DFT results

We ran HSE06 on kotulskite (PdTe) (P63/mmc) (remark: doubtful: it includes the strain energy of another functional's geometry) and found that its ΔHf is -0.47 eV atom⁻¹. Experimentally, PdTe (P63/mmc) has a formation enthalpy of -9 kcal/mol (298 K).